DFT results

| formula | space group | case | method | result |
|---|---|---|---|---|
| BiO$_{2}$Y$_{2}$ | I4/mmm, No. 139 | oxygen vacancy ($\mathrm{Va_{O}}$) diffusion, path: the easiest | r2SCAN on a learned potential's paths | migration barrier 0.92 eV |
| Ag2Al2TeS3 | C2 | (001) surface, ending in Ag over Te, from the bulk band edges | r²SCAN | ionization energy 5.81 eV |